r2SCAN+U+rVV10 predicts that the (20-21) surface of PbMn2Cl6 (P-31m, No. 162) has a surface energy γ of 0.36 J m⁻². DFT-r2SCAN gives the (20-23) surface of Ti3SnN2 (P63/mmc, No. 194) a surface energy γ of 1.43 J m⁻². DFT-r2SCAN gives the (101) surface of LiCuZrTe3 (Pnma, No. 62) a surface energy γ of 0.25 J m⁻². DFT-r2SCAN predicts that the (11-26) surface of PrAgAl2 (R-3m, No. 166) has a surface energy γ of 1.17 J m⁻². DFT-r2SCAN gives the (100) surface of Cu2InS3 (Fdd2) a surface energy γ of 0.54 J m⁻². DFT-r2SCAN gives the (10-10) surface of D019 Co3Pt (P63/mmc, No. 194) a surface energy γ of 2.09 J m⁻². DFT-r2SCAN predicts that the (101) surface of Fe5Si2B (I4/mcm, No. 140) has a surface energy γ of 1.93 J m⁻². DFT-r2SCAN predicts that the (111) surface of HoRh2P2 (P4/nmm, No. 129) has a surface energy γ of 1.15 J m⁻². r2SCAN+rVV10 gives the (10-11) surface of Hf3Se2 (P63/mmc, No. 194) a surface energy γ of 1.90 J m⁻². DFT-r2SCAN gives the (210) surface of zinc-blende GeSi (F-43m, No. 216) a surface energy γ of 1.41 J m⁻². DFT-r2SCAN gives the (321) surface of Mg3HfIr4 (Im-3m, No. 229) a surface energy γ of 2.28 J m⁻². DFT-r2SCAN predicts that the (111) surface of A15 V3Sb (Pm-3n) has a surface energy γ of 2.31 J m⁻².